r2SCAN + transition-state theory with r2SCAN vibrations predicts that YSi (Cmcm) (0.2 at.% excess Si) (remark: this method missed its lab check on diffusion in compounds; a lower path may exist) has an activation energy for net-transport (not tracer) diffusion of Y along the b axis at 300 °C of 2.11 eV, a lg D of Y parallel to b at 100 °C, mass-transport diffusivity rather than tracer diffusivity, D in cm² s⁻¹ of -33.2, a lg D of Y parallel to b at 300 °C, mass-transport diffusivity rather than tracer diffusivity, D in cm² s⁻¹ of -23.3, a lg D of Y parallel to b at 400 °C, mass-transport diffusivity rather than tracer diffusivity, D in cm² s⁻¹ of -20.5, a D0 of Y for net transport (not tracer), ∥ b of 2e-05 cm²/s and a Va of D_Y parallel to the b-axis (net-transport diffusivity, not tracer) of 1.18 atomic volumes.